DFT results

crystal	system	theory	remark	result
AlH₃(N(CH₃)₃)* on O-precovered Ru(0001) (9.8 O/nm²)	A = 1.02 nm²	RPBE//rev-vdW-DF2	the same calculation in rev-vdW-DF2 missed its lab check on clean surfaces; it may split as it lands	adsorption energy (negative if bound) -2.27 eV; change in adsorption energy from the clean surface (positive if weaker) 0.76 eV
MoF₆ on O-precovered Mo(110) (10.7 O/nm²)	A = 1.12 nm²	optB88-vdW//rev-vdW-DF2	the same calculation in rev-vdW-DF2 missed its lab check on clean surfaces; the layer rearranges into a higher form than its reference, and a lower one may exist; an adsorbed state may be short-lived; the layer has a lower arrangement that the search missed	adsorption energy (negative if bound) -1.58 eV; change in adsorption energy from the clean surface (positive if weaker) 1.22 eV
SiF₄ adsorbate on a bare β-Si₃N₄(0001) slab	not dissociated, surface concentration 0.67E14 cm-2	HSE06-D3//r²SCAN+rVV10	not checked against measurements; partly dissociated, with a bond stretched by over 18%; the surface is metastable, as it has a lower form; at best metastable, as a reacted form is lower in r2SCAN+rVV10	adsorption energy (negative if bound) -0.95 eV
H2O2 adsorbed on bare monoclinic HfO2(001)	coverage 0.95 per nm², intact	HSE06-D3//r²SCAN+rVV10	the surface is metastable, as it has a lower form; at best metastable, as a reacted form is lower in r2SCAN+rVV10; a bond of the surface opens	adsorption energy (negative if bound) -1.77 eV
Ir(MeCp)(chd) adsorbed on Ir(100)	chd: 1,3-cyclohexadiene	optB88-vdW//rev-vdW-DF2	the same calculation in rev-vdW-DF2 missed its lab check; an adsorbate's ring lies on the surface, and has nearly left its metal	adsorption energy (negative if bound) -4.53 eV; formation energy (against Ir(s), CH4(g) and H2(g)) 9.06 eV
Ti(N(CH3)2)2Cl2 adsorbed on Al-terminated γ-TiAl(110) precovered with 5.8 C2H5 per nm²	A = 1.37 nm²	RPBE//rev-vdW-DF2	the same calculation in rev-vdW-DF2 missed its lab check on clean surfaces; the surface itself rearranges; may include a further rebuilding of the surface	adsorption energy (negative if bound) 0.27 eV